Computed values

Calculations on PdSi (Pnma, no. 62) (MnP prototype, b < a < c setting, pure shear stress on (001) along [010], other strains free to relax) with r²SCAN (remark: the structure may change to another form before the highest stress; past the first instability in r2SCAN) yield a minimum Pd–Pd distance at maximum stress among atoms that are neighbors in the unstrained crystal of 2.78 Å, a longest Pd–Pd bond length at peak stress (bonds as defined in the unstrained crystal) of 3.56 Å, a minimum Si–Si distance at maximum stress among atoms that are neighbors in the unstrained crystal of 2.45 Å, a longest Si–Si bond length at peak stress (bonds as defined in the unstrained crystal) of 3.18 Å, a shortest Pd–Si bond length at peak stress among bonds present in the unstrained crystal of 2.46 Å and a length of the longest original Pd–Si bond at the stress maximum of 2.73 Å.